Calculated properties

Q: What does ωB97M(2)//PBE0-D3(BJ) give for the gas-phase reaction Ge(OtBu)2 → Ge(OH)(OtBu) + Me2C=CH2 (remark: not checked against measurements)?
A: The HTS − H_reactants at 298 K, single step is 233.5 kJ/mol.

Q: What does HISS give for a dangling bond of C3≡Si• type near the Al₂O₃/4H-SiC(0001) interface (0.9 Å into the 4H-SiC from interface 1, the Si face, (0001), of 4H-SiC against Al2O3, total charge 0, reaction: Si• + H2 → Si-H + H) (remark: one path at one site in one model; a doubtful saddle; no saddle lies above both ends; the same calculation in HSE06 missed its lab check)?
A: The Ea (forward) is 0.23 eV.